Computed values

- gas-phase reaction Ge(SH)4 → Ge(SH)3 + SH: PBE0-D3(BJ) (remark: not checked against measurements) bond dissociation enthalpy at 298 K 295.5 kJ/mol, reaction entropy at 298 K and 1 bar 158 J/(mol K)
- gas-phase reaction Ti(NMe2)3(NEt2) → Ti(NMe2)2(NEt2) + NMe2: ωB97M-V//PBE0-D3(BJ) (remark: not checked against measurements; unsure, as CCSD(T) disagrees) bond dissociation enthalpy at 298 K 317.1 kJ/mol, Gibbs energy of reaction at 298 K and 1 bar 261 kJ/mol, Gibbs energy of reaction at 500 K and 1 bar 222 kJ/mol, Gibbs energy of reaction at 700 K and 1 bar 183 kJ/mol
- gas-phase reaction Ti(NMe2)3(OCH2CF3) → Ti(NMe2)3 + OCH2CF3: CCSD(T)//PBE0-D3(BJ) (remark: not checked against measurements) bond dissociation enthalpy at 298 K 478.2 kJ/mol
- gas-phase reaction Ag(hfac)(PMe3) → Ag(hfac) + PMe3, hfac: hexafluoroacetylacetonato: ωB97M-V//PBE0-D3(BJ) (remark: not checked against measurements) bond dissociation enthalpy at 298 K 159.6 kJ/mol, Gibbs energy of reaction at 298 K and 1 bar 115 kJ/mol, Gibbs energy of reaction at 500 K and 1 bar 82 kJ/mol, Gibbs energy of reaction at 700 K and 1 bar 49 kJ/mol
- gas-phase reaction As(vinyl)Cl2 → AsCl2 + vinyl: PBE0-D3(BJ) (remark: not checked against measurements) bond dissociation enthalpy at 298 K 286.6 kJ/mol, reaction entropy at 298 K and 1 bar 176 J/(mol K)
- gas-phase reaction GaMe2(OSiMe3) → GaMe2 + OSiMe3: r2SCAN-D4//PBE0-D3(BJ) (remark: not checked against measurements) bond dissociation enthalpy at 298 K 449.7 kJ/mol
- gas-phase reaction ZnH(NH2) → Zn(NH2) + H: ωB97M(2)//PBE0-D3(BJ) bond dissociation enthalpy at 298 K 344.2 kJ/mol
- gas-phase reaction BMe2(NCO) → BMe2 + NCO: ωB97M(2)//PBE0-D3(BJ) (remark: not checked against measurements) bond dissociation enthalpy at 298 K 574.4 kJ/mol
- gas-phase reaction Zr(NH2)(NMe2)3 → Zr(NH2)(NMe2)2 + NMe2: r2SCAN-D4//PBE0-D3(BJ) (remark: not checked against measurements) bond dissociation enthalpy at 298 K 335.0 kJ/mol
- the gas-phase reaction Nb(NEtMe)5 → Nb(NEtMe)4 + NEtMe: ωB97M(2)//PBE0-D3(BJ) (remark: not checked against measurements) bond dissociation enthalpy at 298 K 232.9 kJ/mol
- gas-phase reaction Sn(NMe2)(OH)3 → Sn(NMe2)(OH)2 + OH: CCSD(T)//PBE0-D3(BJ) (remark: not checked against measurements; the program warned about an electronic state) bond dissociation enthalpy at 298 K 410.0 kJ/mol
- gas-phase reaction AlCl2(OSiH3) → AlCl(OSiH3) + Cl: PBE0-D3(BJ) (remark: not checked against measurements) bond dissociation enthalpy at 298 K 474.7 kJ/mol, reaction entropy at 298 K and 1 bar 145 J/(mol K)